{"compound": "MgNi2AuN", "space_group": "P4/mmm", "method": "HSE", "elastic constant C33 [GPa]": 280.4, "elastic constant C44 [GPa]": 44.62, "Poisson's ratio (Voigt–Reuss–Hill average)": 0.325}
{"compound": "Cd₂STe(11-20)", "space_group": "R3m", "system": "4.4 Å film", "method": "HSE", "theoretical minimum direct band gap [eV]": 2.931}
{"compound": "Hf₄TiN₅ (hafnium titanium nitride)", "space_group": "I4/m", "system": "(001) surface, 8.9 Å film", "method": "vdW-DF3-opt2", "remark": "doubtful: it includes the strain energy of another functional's geometry", "specific surface energy [J m⁻²]": 1.86}
{"compound": "Ti4C2SSe", "space_group": "P-6m2", "system": "(11-20) surface, 8.0 Å film", "method": "r2SCAN+D3(BJ)-ATM", "mean density of states in a window of roughly ±0.2 eV centred on EF [states/eV per atom]": 0.512}
{"compound": "Ba-Pt-Zn compound BaPtZn₃", "space_group": "Cmc2₁", "system": "(010) surface, 6.0 Å film", "method": "r2SCAN+SOC", "work function φ [eV]": 2.71}
{"compound": "D022 vanadium trialuminide", "space_group": "I4/mmm", "system": "beryllium on the aluminum site (Be(Al)) (site 2 of 2), 1 in 27", "method": "HSE", "mean density of states in a window of roughly ±0.4 eV centred on EF [states/eV per atom]": 0.241}
{"compound": "Ba-Pd-Ag compound Ba₃Pd₂Ag₇", "space_group": "C2/m", "system": "neutral palladium vacancy defect (Vac(Pd)), 36-atom cell", "method": "r²SCAN", "mean density of states in a window of roughly ±0.4 eV centred on EF [states/eV per atom]": 0.443}
{"compound": "wurtzite magnesium telluride", "space_group": "P6₃mc", "system": "chlorine on the tellurium site (Cl(Te)), 1 in 18", "method": "HSE", "remark": "doubtful: the k-mesh, or the interpolation on it, may be too coarse", "theoretical largest energy gap near the Fermi level [eV]": 2.524, "net μ_spin per cell [Bohr magnetons]": 1, "maximum local spin moment [Bohr magnetons]": 0.025, "measured": "undoped MgTe (β, wurtzite, P63mc): band gap = 3.49 eV (direct)"}